First-principles data

| crystal | symmetry | case | method | remark | result |
|---|---|---|---|---|---|
| B2 MnNi | Pm-3m | - | r²SCAN | - | root mean square Fermi velocity 6.19 10⁵ m/s; ħω_p,a 6.34 eV; unscreened plasma frequency along b 6.34 eV; unscreened plasma frequency along c 6.34 eV |
| chalcopyrite BeSiAs2 | I-42d | - | r2SCAN+rVV10 | - | theoretical density 4.13 g/cm3; formation energy ΔE$_{cp}$ relative to the most competing phases -117 meV per atom; atomization energy per atom 4.00 eV per atom |
| orthorhombic TlSrCl$_3$ | Pnma | - | r2SCAN+rVV10 | - | theoretical density 4.25 g/cm3; formation energy ΔE$_{cp}$ relative to the most competing phases 50 meV per atom; atomization energy per atom 3.85 eV per atom |
| In2TeS2 | Cc | - | r2SCAN+rVV10 | - | bulk modulus B$_0$ 27 GPa |
| trigonal strontium digermanide(01-11) surface | - | - | r²SCAN | on (01−11), next to Ge and Sr | dissociation barrier of adsorbed H$_2$ (r2SCAN) 0.92 eV; dissociative adsorption barrier of gas-phase H$_2$ (r2SCAN) 0.817 eV; dissociative chemisorption energy of H$_2$ with fragments on neighbouring sites at the r²SCAN level -0.15 eV; E$_{TS}$ for H$_2$ dissociation in r2SCAN 0.82 eV |
| Al2SbP | P-4m2 | - | HSE | - | calculated minimum direct energy gap 1.23 eV; calculated band gap with SOC 1.05 eV |
| monoclinic V$_8$GaC$_4$ | C2/m | dilute-limit Nb incorporation | r²SCAN | - | ΔH$_{sol}$(Nb) -0.17 eV; Nb solution enthalpy at saturation 0.19 eV; ΔV per Nb atom 4.5 Å³ |
| tetragonal SrAg$_2$Si$_2$(112) surface | I4/mmm | - | the study of adsorption in HSE06+D4 (starting from r2SCAN's structures) | - | H* adsorption energy ΔE$_{ads}$ (hybrid DFT, HSE06+D4) -0.53 eV; ΔE$_{ads}$(CO) at the HSE06-D4 level -0.75 eV; E$_{ads}$(H) − E$_{ads}$(CO) (HSE06+D4) 0.23 eV |
| monoclinic HgZn$_2$Te$_3$ | Cc | - | a fit to the RPA's screening (on r2SCAN's bands) | - | range-separation parameter μ 1.16 Å⁻¹ |
| monoclinic Li$_2$Sn$_2$Se$_3$ | C2/m | - | r2SCAN+rVV10 | - | G-modulus 19 GPa; Young modulus 45 GPa |
| perovskite zinc metagermanate | Pnma | indium-on-germanium substitution (In$_\text{Ge}$) | the study of a defect (r2SCAN, against HSE06's band edges, with one trapped carrier's self-interaction removed) | - | defect formation energy for a midgap Fermi level, minimized over the allowed atomic chemical potentials 1.59 eV |
| orthorhombic ordered Cu$_2$Te$_{0.5}$Se$_{2.5}$(111) surface | Pmmn | - | r²SCAN | - | surface energy σ 0.27 J/m^2 |
| monoclinic CuGeAsS | Cc | - | HSE | - | calculated minimum direct energy gap 0.98 eV; calculated band gap with SOC 0.98 eV; theoretical density 4.97 g/cm3; formation energy ΔE$_{cp}$ relative to the most competing phases 85 meV per atom |
| triclinic CaBiTaO$_5$(1-10) surface | P1 | - | r²SCAN | - | surface energy σ 0.86 J/m^2 |
| hexagonal Zr$_4$Ga$_3$C$_6$ | P6$_3$/mmc | - | r²SCAN | - | volume per atom 12.6 Å^3/atom |
| orthorhombic Zr$_5$B$_6$(010) surface | Cmmm | - | the study of adsorption in BEEF-vdW (on RPBE's structures) | - | BEEF-vdW uncertainty in the adsorption energy of CO 0.29 eV |
| cubic ordered Hf$_{0.25}$Ti$_{0.75}$N | Pm-3m | interstitial boron (B$_\text{i}$) | r²SCAN | - | binding energy for single-B insertion -4.80 eV; relaxation volume Ω$_{rel}$ of an interstitial boron atom 9.8 Å³; M$_{tot}$(host cell + one B atom) − M$_{tot}$(host cell) 0.00 μ_B |
| cubic Hf$_6$Ni$_{16}$Ge$_7$(110) surface | Fm-3m | - | RPBE | - | ΔE$_{ads}$ of undissociated H$_2$O at the RPBE level -0.81 eV |
| orthorhombic ordered Cd$_{0.2}$Zn$_{0.8}$Te$_{0.8}$S$_{0.2}$ | Imm2 | neutral cadmium vacancy defect (Vac$_\text{Cd}$), cadmium chemical potential at its upper limit | r2SCAN+rVV10 | - | E$_{form}$ 2.69 eV |
| triclinic Bi$_{24}$PdSb$_7$S$_{48}$ | P1 | - | r2SCAN+rVV10 | - | G-modulus 11 GPa; Young modulus 30 GPa |
| monoclinic germanium phosphide | C2/m | aluminum-on-germanium substitution (Al$_\text{Ge}$) | the study of a defect (r2SCAN+rVV10, against HSE06's band edges) | - | defect formation energy for a midgap Fermi level, minimized over the allowed atomic chemical potentials 0.50 eV |
| Mg2GeO4 | Pnma | (100) surface | G0W0 from r2SCAN, with the vacuum from r2SCAN | - | G0W0 ionization potential of the most stable surface 7.77 eV; EA (G0W0, most stable surface) 0.93 eV |
| USb2O6 | C2/m | - | r2SCAN+rVV10 | - | bulk modulus B$_0$ 49 GPa |
| tetragonal TaMo$_2$O$_6$ | P4$_2$/mnm | - | HSE | - | calculated bandgap 0.92 eV |